Calculations on the reaction MoCl5 → MoCl4* + Cl* at a full inhibitor layer of pyridine (bound by pyridine → C5H4N* + ½ H2; 4.7 per nm²) on bare W(110) slab (10 Pa gas pressure, 1.48 nm² cell) with transition-state theory on optB88-vdW//r²SCAN+rVV10 (remark: not checked against measurements; each molecule is taken to wait as the bound ion; from a constrained structure, not a true saddle; the inhibitors move aside, over an unknown barrier; the top may be a constrained point on the way into the layer; with estimated vibrations) yield a log10 of the reverse rate constant in s⁻¹ (400 °C) of 11.5. Calculations on the reaction MoCp2H2 → MoH2(C5H5)* + C5H5* (MoCp2H2 = bis(cyclopentadienyl)dihydridomolybdenum) on TiN(100) (clean surface) (10 Pa gas pressure, 1.16 nm² cell) with transition-state theory on optB88-vdW//r²SCAN+rVV10 (remark: r2SCAN+rVV10 missed its lab check on sticking probabilities; a higher saddle may lie on the way; crowded by its periodic images) yield a log10 of the reverse rate constant in s⁻¹ (250 °C) of 10.4. Calculations on the reaction MoO2Cl2 → MoO2Cl* + Cl* at a full inhibitor layer of aniline (bound by aniline → aniline*; 0.9 per nm²) on a-Al₂O₃ with 7.2 F/nm² (10 Pa gas pressure, 1.11 nm² cell) with transition-state theory on HSE06-D3(BJ)//r²SCAN+rVV10 (remark: not checked against measurements; from a constrained structure, not a true saddle; in the adsorbed product the ligand only bridges to the surface; one patch of a glass that a learned potential made; the constraint may raise the top; the slab has a lower form; with estimated vibrations) yield a log10 of the reverse rate constant in s⁻¹ (400 °C) of 11.1. With transition-state theory on r²SCAN+rVV10, we obtain for the reaction WCl5 → WCl3* + Cl* + Cl* (in which further bonds part too) on bare Ru(0001) slab (10 Pa gas pressure, 1.01 nm² cell) (remark: this method missed its lab check on sticking probabilities; other bonds change too) a log10 of the reverse rate constant in s⁻¹ (250 °C) of 4.2. With transition-state theory on ωB97M-V//r²SCAN+rVV10, we obtain for the reaction O-H* + TiBr4 → O-TiBr3* + HBr on a-SiO₂ (4.1 OH/nm²) (10 Pa gas pressure, 1.45 nm² cell) (remark: r2SCAN+rVV10 missed its lab check on sticking probabilities; a higher saddle may lie on the way; a lower path may exist; one patch of a glass that a learned potential made; the slab has a lower form) a log10 of the reverse rate constant in s⁻¹ (250 °C) of 9.3 and a log10 of the reaction probability per collision (250 °C) of -3.3. With transition-state theory on ωB97M-V//r²SCAN+rVV10, we obtain for the reaction BuNH2 → C4H11N* (in which the surface's N-Si bond parts; BuNH2 = butylamine) on amorphous Si3N4 with 4.3 NH2 and 4.3 NH per nm² (1.16 nm² cell, gas at 10 Pa) (remark: r2SCAN+rVV10 missed its lab check on sticking probabilities; its edge-sharing tetrahedra may be unusually reactive; one patch of a glass that a learned potential made; other bonds change too; the slab has a lower form) a log10 of the reverse rate constant in s⁻¹ (250 °C) of -1.0. Calculations on the reaction O-H* + HfCp(NMe2)3 → O-Hf(C5H5)(NMe2)2* + HNMe2 (HfCp(NMe2)3 = (cyclopentadienyl)tris(dimethylamido)hafnium) at a full inhibitor layer of acetic acid (bound by AcOH + OH* → C2H3O2* + H2O; 6.7 per nm²), less one molecule per cell, on amorphous HfO2 with 6.7 OH per nm² (1.19 nm² cell, gas at 10 Pa) with transition-state theory on HSE06-D3(BJ)//r²SCAN+rVV10 (remark: not checked against measurements; a surface atom is drawn up, over an unknown barrier; from a constrained structure, not a true saddle; one patch of a glass that a learned potential made; other bonds change too; the top may be a constrained point on the way into the layer; with estimated vibrations) yield a log10 of the reverse rate constant in s⁻¹ (250 °C) of -11.1.